Computed values

formula & space group & case & theory & mean atomic volume [A^3/atom] \\
\hline
Hf₃WC₄ & #221 & - & PET-OMAD-S (machine-learned potential) & 11.6 \\
Ta4AlGe & I422 & - & SCAN+rVV10 & 16.5 \\
ordered Ge₀.₂₅Si₀.₇₅ & #12 & - & r²SCAN+rVV10 & 20.6 \\
TaTi₅C₃ & #157 & - & DFT-PBEsol & 12.9 \\
MgGeZn₃O₅ & #44 & - & DFT-PBEsol & 12.6 \\
HfCdZn & #129 & - & revTPSS & 18.3 \\
Sn2GeSi & Pmm2 & +0.75% biaxial strain in the (001) plane & r²SCAN+D3(BJ) & 27.8 \\
LaYO₃ & #12 & - & r²SCAN+rVV10 & 14.9 \\